{"formula": "monoclinic HfO2", "sg": "P21/c", "case": "P on O's site, threefold O site, charge -1, P relaxed off the site, no free-carrier scattering, averaged over directions", "xc": "HSE06 (partly with r²SCAN force constants) + T-matrix and Boltzmann transport", "remark": "the same calculation in r2SCAN missed its lab check on dopants that give free carriers; the defect's scattering is probably a little low; the host's anharmonic force constants fit less well than usual", "lattice thermal conductivity (LTC) with 1 × 10^17 defects/cm^3 at T = 300 K [W/m-K]": 13.1, "lattice thermal conductivity at 300 K for a defect concentration of 1 × 10¹⁸ cm⁻³ [W/m-K]": 13.0, "lattice thermal conductivity at 300 K for a defect concentration of 1 × 10¹⁹ cm⁻³ [W/m-K]": 12.6, "lattice thermal conductivity κL (300 K, 1e20 defects/cm³) [W/m-K]": 10.0, "lattice thermal conductivity κL (300 K, 1e21 defects/cm³) [W/m-K]": 5.13}
{"formula": "HfSiO4", "sg": "I41/amd, No. 141", "case": "fluorine-vacancy pair (F_{O}–V_{Hf}), charge -3, atom: Hf with 7 O at 1.96 to 2.33 Å and 1 F at 2.40 Å, 2.4 Å from the defect", "xc": "PBEsol ΔSCF on r²SCAN geometries", "remark": "such values missed their lab check, which had only other elements; the frozen core may make Hf's shifts 10 to 20% too large", "Hf 4f core-level binding energy shift from the defect-free crystal [eV]": -0.70}
{"formula": "Sn in place of one Si atom in the top plane of the Mo/Si-terminated tetragonal MoSi2(110) surface", "case": "Sn relaxes off the site", "xc": "BEEF-vdW on rescaled rev-vdW-DF2 geometries", "remark": "the same calculation in rev-vdW-DF2 missed its lab check on pure metals", "substitutional defect formation energy with chemical potentials from solid α-Sn and solid Si [eV]": 0.14, "segregation energy E_seg with respect to the same type of site at a depth of 4.5 Å (negative if this site is favoured) [eV]": -2.06}
{"formula": "Ti", "sg": "P63/mmc, No. 194", "case": "interstitial iridium diffusion", "xc": "RPBE on r²SCAN geometries", "remark": "not checked against measurements; activation energies built on it missed their lab check", "migration barrier in all three dimensions [eV]": 0.24}
{"formula": "[As(H3SiO4)2(OH)] in water", "case": "trigonal pyramidal, singlet, ligand bound by 2 O, protonated at O ×6; ligand, in any protonation state: silicate", "xc": "ωB97M-V/SMD//B3LYP-D4 with 12 explicit outer waters", "total IAO charge on the outer water molecules [e]": 0.27}
{"formula": "amorphous Ga-Zn mixed oxide with a molar Ga-to-Zn ratio of 1:1", "case": "O atom (bonded to 3 Ga; 3.05 Å from the defect) at an O vacancy holding one H (charge +1; as H on metal; the missing O was bonded to 3 Ga; nearest metals Ga at 1.9 Å, Ga at 2.4 Å, Ga at 2.8 Å, Zn at 2.9 Å and Zn at 3.4 Å)", "xc": "HSE06 on r²SCAN geometries", "remark": "such values missed their lab check; a learned potential made the glass", "¹⁷O quadrupolar coupling constant C_Q [MHz]": 5.40}
{"formula": "a single Fe adatom at a B step (with a triangular microfacet) of Cu(111)", "xc": "DFT (PBEsol)", "adsorption energy difference between the foot of the step and the terrace (step minus terrace, negative if the step is favored) [eV]": -0.874}
{"formula": "zinc-blende InP", "sg": "F-43m", "case": "C on P's site next to Se on P's site, charge 0, Cs symmetry, local vibrational mode: the 3rd highest of 3, mainly a stretch of In-C", "xc": "DFT (r2SCAN)", "vibrational frequency in the harmonic approximation [1/cm]": 511, "vibrational wavenumber in the harmonic approximation using a cell with 64 sites and a single k point [1/cm]": 517, "harmonic frequency with ¹³C substituted for ¹²C at the defect C atom [1/cm]": 492}
{"formula": "CFO* → CF* + O* on Ru(0001) with 9.8 × 10¹⁴ O atoms/cm² present beforehand", "case": "surface cell area 1.02 nm²", "xc": "rev-vdW-DF2", "remark": "not checked against measurements", "surface reaction energy ΔE, each adsorbate in its own cell [eV]": 0.09}
{"formula": "adsorbate-free Si0.5Ge0.5(100) with p(2×2) dimer buckling", "case": "one impact of a neutral 15 eV Ar atom, incident along the normal, aimed at a point 0.1 Å from the highest atom, which is Ge, on a line that passes 0.09 Å from Ge at the top and 1.84 Å from Ge 1.7 Å below the top, slab at 0 K, at the moment of the greatest force on the projectile", "xc": "PBEsol on r²SCAN geometries", "remark": "not checked against measurements; one trajectory, not a mean", "potential energy U, with U = 0 for the slab at rest and the projectile infinitely far away [eV]": 8.85}
{"formula": "h-BN", "sg": "P63/mmc, No. 194", "case": "magnesium-vacancy pair (Mg_{B}–V_{N}), at the measured lattice, charge +1, spin 1/2, about Cs symmetry, nucleus: N with 3 B at 1.44 to 1.45 Å, 2.45 Å from the atom with the most spin, mean of 2 alike", "xc": "r²SCAN on HSE06 geometries", "CQ(¹⁴N) [MHz]": 0.25, "site spin magnetisation (Voronoi-cell integration) [electrons]": 0.029}
{"formula": "wurtzite-phase Al0.86Sc0.14N (0001) layer between two grounded N-terminated VN (111) contacts", "case": "abrupt-interface single-domain slab with 8 cation planes, minority cations forming ordered zigzag chains, film lattice imposed in plane on NaCl-structure VN, polarization directed toward higher plane numbers", "xc": "r²SCAN+rVV10", "remark": "not checked against measurements; an electrode reconstructed", "N(EF) in cation plane 7 [per eV per cation]": 0.0020, "N(EF) in cation plane 8 [per eV per cation]": 0.010}
{"formula": "diffusion of the pair of substitutional B and a vacancy on Si sites along the (101) twin boundary in C54 TiSi2", "case": "with a the shortest axis and c the longest", "xc": "DFT (r2SCAN)", "remark": "not checked against measurements", "ΔE_seg (reference: same defect in bulk TiSi2, negative = segregation favored) [eV]": -1.42}
{"formula": "single hydrogen atom at an oxygen vacancy site in a-InGaZnO4", "case": "site mean", "xc": "HSE06 + transition-state theory with r²SCAN prefactors", "remark": "a learned potential made the glass; not checked against measurements; in r2SCAN it would probably ionise first at some sites", "lg(k/s⁻¹) for the lowest-barrier H jump from metal to metal at 100 °C in charge state +1": -11.4, "lg(k/s⁻¹) for the lowest-barrier H jump from metal to metal at 250 °C in charge state +1": -4.3, "lg(k/s⁻¹) for the lowest-barrier H jump from metal to metal at 400 °C in charge state +1": -0.4}
{"formula": "one F atom on free-standing graphene with a six-atom hole (one ring) whose 6 rim atoms are replaced by O", "case": "where it lands", "xc": "rev-vdW-DF2 on r²SCAN+rVV10 geometries", "M_tot (spin) [Bohr magnetons]": 1}
{"formula": "4H-SiC", "sg": "P63mc, No. 186", "case": "beryllium-scandium pair (Be_{Si}–Sc_{Si}), 4H polytype, charge 0, spin 1/2, on the quasi-cubic site of Si and the quasi-cubic site of Si, about C1 symmetry, nucleus: C with 4 Si at 1.87 to 1.89 Å, 3.62 Å from the atom with the most spin", "xc": "DD-PBE0 on HSE06 geometries", "¹³C isotropic hyperfine parameter a_iso [MHz]": 9.25, "anisotropic ¹³C HFC A_aniso (A∥ = A_iso + 2A_aniso) [MHz]": 2.95, "site spin magnetisation (Voronoi-cell integration) [electrons]": 0.027}
{"formula": "hydroxylated α-Al2O3(0001), with 15.3 bridging OH per nm²", "case": "band of the antisymmetric Al-O stretch of O bonded to three Al (one mode per cell) at the reacting site after the step O-SiMe3* + Al2Me6 → O-Al2Me5* + SiMe4 (earlier: SiMe3(NMe2) binds at O-H and loses NMe2 as HNMe2), 1.4 nm² cell", "xc": "r²SCAN+rVV10", "remark": "the product may have lower forms", "avg. bond length (stretching bonds) [angstrom]": 1.780, "bond-parallel Cartesian force constant k∥ between the two bonded atoms [eV/Å²]": 13.5, "contribution of the assigned motion to the band [%]": 59}
{"formula": "zinc blende AlN with Zn on 25% of the cation sites and Ge on 25% of the cation sites", "case": "stress-free, one quasi-random Al24Zn12Ge12N48 cell", "xc": "HSE06 on r²SCAN+rVV10 geometries", "remark": "this method missed its lab check", "computed VBM–CBM gap (counting any defect levels) [eV]": 2.74}
{"formula": "non-crystalline Ga2O3", "case": "Ga atom (bonded to 5 O; 3.16 Å from the defect) at interstitial H (charge -1; as H on metal; nearest metals Ga at 1.6 Å, Ga at 2.8 Å, Ga at 2.9 Å, Ga at 3.0 Å and Ga at 3.2 Å)", "xc": "DFT (r2SCAN)", "remark": "not checked against measurements; a learned potential made the glass; usually not the lowest form at this charge; without the cell's charged background, about 0.2 eV higher per unit of positive charge; with the core hole its sign may differ", "Ga 1s binding energy shift in the initial-state approximation, relative to the Ga mean in the pristine film [eV]": -0.53, "initial-state contribution to the Ga 1s binding energy shift, referenced to the same atom with no defect present [eV]": -0.10}
{"formula": "amorphous In-Ga-Zn oxide (In:Ga:Zn = 2:3:1)", "case": "O atom (bonded to 1 Ga and 2 Zn; 3.25 Å from the defect) at an O vacancy holding two H (charge +2; as one H on metal and a hydroxyl; the missing O was bonded to 1 In and 2 Ga; nearest metals Ga at 1.9 Å, In at 1.9 Å, Ga at 3.1 Å, Ga at 3.2 Å and Ga at 3.6 Å)", "xc": "DFT (r2SCAN)", "remark": "such values missed their lab check; a learned potential made the glass; includes a lasting rearrangement of the glass", "¹⁷O quadrupolar coupling constant C_Q [MHz]": 3.99, "quadrupole asymmetry parameter η": 0.83}
{"formula": "a-InGaZnO (In:Ga:Zn = 2:1:1)", "case": "O atom (bonded to 1 In, 2 Ga and 1 Zn; 3.85 Å from the defect) at interstitial H (charge -1; as H on metal; nearest metals In at 1.8 Å, Ga at 1.9 Å, Ga at 2.7 Å, Ga at 3.2 Å and In at 3.2 Å)", "xc": "LAK on r²SCAN geometries", "remark": "such values missed their lab check; a learned potential made the glass; the structure isn't a minimum in HSE06; usually not the lowest form at this charge; includes a lasting rearrangement of the glass", "¹⁷O quadrupolar coupling constant C_Q [MHz]": 3.28}
{"formula": "clean anatase TiO2(101)", "case": "Mo atom (bonded to 6 C) of intact adsorbed Mo(CO)6, coverage 0.86 × 10¹⁴ cm⁻²", "xc": "r²SCAN+rVV10", "shortest Mo–C bond [angstrom]": 2.03, "d_max(Mo–C) [angstrom]": 2.07, "height relative to the topmost heavy atom of the surface before adsorption [angstrom]": 3.5}
{"formula": "C on O's site with added H near the interface of amorphous SiO2 on β-Ga2O3(-201)", "case": "3.2 Å into the β-Ga2O3 from interface 1", "xc": "HISS", "remark": "one site in one model; includes a wider rearrangement of the stack; an unsure charge correction; the passivant doesn't stay bonded at the defect; its depth differs with its charge; not checked against measurements", "energy gain on capture of a free H atom (positive if bound) without change of the charge state +5 [eV]": 4.90, "binding energy (positive if bound) relative to a free H atom (Fermi level at mid-gap of β-Ga2O3) [eV]": 5.79}
{"formula": "amorphous GeSe2", "case": "one NH3 molecule, at one cell's lowest site, centred 2.51 Å from the nearest atom of the undisturbed glass, closest contact N to Se 2.71 Å", "xc": "r²SCAN on r²SCAN+rVV10 geometries", "remark": "not checked against measurements; a learned potential made the glass; counted from a lower form of the glass", "dissolution energy (referenced to the free gas, negative if favorable) [eV]": -0.45}
{"formula": "Ge", "sg": "Fd-3m, No. 227", "case": "Co_i at the 30° Shockley partial, Burgers vector 1/6⟨112⟩, line along ⟨110⟩, glide plane (111), core structure: glide set, with its core atoms paired along the line, one defect per 16.1 Å of line", "xc": "HSE06 on r²SCAN geometries", "remark": "not checked against measurements; an electronic state is unsure", "most stable charge state at the dislocation core with the Fermi level at mid-gap [e]": 1, "thermodynamically stable defect charge state in bulk, midgap Fermi level [e]": 1, "core-site defect level (+1/0) above bulk Ev [eV]": 0.57}
{"formula": "a Si dangling bond (backed by three O) with added H near the interface of SiO2 on Si(110) (model 2)", "case": "3.5 Å into the amorphous SiO2 from interface 1", "xc": "hybrid DFT (HSE06)", "remark": "one site in one model; a lower structure may be missing; this method missed its lab check", "passivation energy E_pass vs. molecular H2 (EF = Ev + Eg/2 of Si, exothermic if negative) [eV]": -1.70}
{"formula": "clean RuAl(110) surface", "case": "ordered monolayer of the thiol C7H8S (R-SH → RS* + ½ H2, R = benzyl), 3.99 molecules/nm², 2 per cell", "xc": "optB88-vdW on rev-vdW-DF2 geometries", "remark": "not checked against measurements; r2SCAN+rVV10's magnetism here may be an artefact", "average reaction energy per adsorbate (uncoated surface and gas as reference, negative = favourable) [eV]": -2.62}
{"formula": "bare Rh(111)", "case": "band of the symmetric Rh-C stretch of CH bonded to two C and Rh (mixed with the skeletal bend at CH bonded to two C and Rh; 2 modes per cell) at the reacting site before the step C5H5* + H* → CpH (earlier: CpH dissociates at a bond to H), 1.0 nm² cell", "xc": "rev-vdW-DF2", "remark": "such values missed their lab check in r2SCAN+rVV10", "intensity-weighted average harmonic wavenumber [1/cm]": 349}
{"formula": "otherwise H-saturated Si(110) surface", "case": "band of the Si-H stretch of SiH3 bonded to Si (2 modes per cell) at the reacting site after the step Si2H6(g) → Si2H5* + H* (at two bonded surface atoms (bare Si and bare Ge)), cell area 1.3 nm²", "xc": "rev-vdW-DF2", "remark": "not checked against measurements; the product may have lower forms", "IR intensity per cell with the field normal to the surface [km/mol]": 69}
{"formula": "a-InGaZnO (In:Ga:Zn = 1:4:1)", "case": "In atom (bonded to 5 O at 2.09 to 2.16 Å), quenched, defect-free, sample ID 8", "xc": "LAK on r²SCAN geometries", "remark": "such values missed their lab check, which had only other elements; a learned potential made the glass", "quadrupole coupling constant C_Q of ¹¹⁵In [MHz]": 118}
{"formula": "α-cristobalite SiO2(101) with 4.9 single silanols per nm²", "case": "band of the Zr-O stretch of OH bonded to Zr (one mode per cell) at the reacting site after the step Zr-O-H* + Hf(NMe2)4 → Zr-O-Hf(NMe2)3* + HNMe2 (earlier: ZrCl4 binds at O-H and loses Cl as HCl, then H2O replaces the grafted group's Cl with OH, releasing HCl (three times)), 1.6 nm² cell", "xc": "rev-vdW-DF2", "remark": "not checked against measurements; the product may have lower forms; less sure, as it couples to atoms that were held", "IR intensity per cell with the field normal to the surface [km/mol]": 0.4}
{"formula": "amorphous In-Ga mixed oxide with a molar In-to-Ga ratio of 1:2", "case": "O atom (bonded to 2 In and 1 Ga; 3.40 Å from the defect) at an O vacancy (charge 0; the missing O was bonded to 2 In and 2 Ga; nearest metals In at 1.8 Å, Ga at 2.1 Å, Ga at 2.1 Å, In at 2.6 Å and Ga at 3.3 Å)", "xc": "DFT (r2SCAN)", "remark": "not checked against measurements; a learned potential made the glass; with the core hole its sign may differ", "O 1s binding energy shift in the initial-state approximation, relative to the O mean in the pristine film [eV]": 0.02, "initial-state contribution to the O 1s binding energy shift, referenced to the same atom with no defect present [eV]": 0.23}